First-principles data

Task: estimate the DFT-HSE06 result for O vacancy with added H near the amorphous HfO₂/amorphous InGaZnO₄ interface (1.9 angstroms inside the HfO₂ (amorphous) from interface 1) (remark: one site in one model; includes a wider rearrangement of the stack; a lower structure may be missing; the passivant doesn't stay bonded at the defect; binding against interstitial H probably comes from the glass's unlike sites, not an attraction; not checked against measurements).
Answer: binding energy of H relative to interstitial H at 5.6 Å into the amorphous HfO₂, positive for bound, EF at the a-InGaZnO₄ midgap 0.99 eV